{"formula": "Zn8S5Se2Te", "sg": "P3m1, No. 156", "case": "+1.5% equibiaxial strain in (0001)", "xc": "DFT-r2SCAN", "lattice constant a [Å]": 3.981, "lattice constant c [Å]": 25.45, "density [g/cm³]": 4.606, "mean distance to the nearest neighbour [Å]": 2.377, "shortest distance from S to its first shell of neighbours [Å]": 2.332, "longest distance from S to its first shell of neighbours [Å]": 2.401}
{"formula": "Sr3Cr2O8", "sg": "R-3m, No. 166", "case": "uniaxial ε_[0001] = +1.5%, ε_⊥ = 0", "xc": "DFT-PBEsol", "density of states within about 0.4 eV of the Fermi level [states/eV per atom]": 0.383, "spin polarisation near the Fermi level [%]": 97.83, "energy relative to the unstrained cell [meV/atom]": 1.776, "uniaxial stress, positive in tension [GPa]": 2.905}
{"formula": "Na2SrSe2", "sg": "P-3m1, No. 164", "case": "under biaxial strain of +2% in the (11-20) plane, other dimensions fixed", "xc": "DFT-HSE06", "calculated smallest direct gap [eV]": 3.160, "hole mass (harmonic mean over directions) [m_e]": 0.720, "energy relative to the unstrained cell [meV/atom]": 4.514, "mean in-plane stress, positive in tension [GPa]": 1.418}
{"formula": "BaAu5Zn", "sg": "I-4m2, No. 119", "xc": "TASK", "density of states within about 0.2 eV of the Fermi level [states/eV per atom]": 0.292}
{"formula": "C18H16O4S2", "sg": "P2_1/c, No. 14", "xc": "DFT (LDA)", "mean electron mass [electron masses]": 8.01}
{"formula": "KBrI6", "sg": "C2/m", "xc": "B1WC", "calculated band gap [eV]": 1.9}
{"formula": "C24H10F24N10Ir2", "sg": "P-1", "xc": "r2SCAN+rVV10", "volume [Å³ per atom]": 12}
{"formula": "Pb3GeSn2", "sg": "P3m1, No. 156", "xc": "MACE-MPA-0 (machine-learned potential)", "lowest optical phonon at the zone centre (negative if imaginary) [cm⁻¹]": 13.32}
{"formula": "VTi2Si2C5", "sg": "P3m1, No. 156", "case": "+3% equibiaxial strain in (11-20)", "xc": "DFT-PBEsol", "remark": "doubtful", "energy relative to the unstrained cell [meV/atom]": 21.74}
{"formula": "C8H7BrO2", "sg": "P-1, No. 2", "case": "under biaxial strain of +2% in the (001) plane, other dimensions fixed", "xc": "r2SCAN+D3(BJ)", "mean distance to the nearest neighbour [Å]": 1.186, "shortest distance from C to its first shell of neighbours [Å]": 1.081, "longest distance from C to its first shell of neighbours [Å]": 1.467}
{"formula": "Cd3Mg2Te5", "sg": "R3m", "case": "+0.8% biaxial strain in the (0001) plane", "xc": "DFT-r2SCAN", "hole mass (harmonic mean over directions) [m_e]": 0.327, "energy relative to the unstrained cell [meV/atom]": 0.857, "mean in-plane stress, positive in tension [GPa]": 0.562}
{"formula": "Mg2LiAlSe4", "sg": "I-42m, No. 121", "xc": "MACE-MPA-0+D3(BJ) (machine-learned potential)", "shear modulus (Hill average) [GPa]": 18.53, "Young's modulus (Hill average) [GPa]": 49.07, "elastic constant C11 [GPa]": 59.93, "elastic constant C12 [GPa]": 36.77, "elastic constant C13 [GPa]": 40.60, "elastic constant C33 [GPa]": 64.75}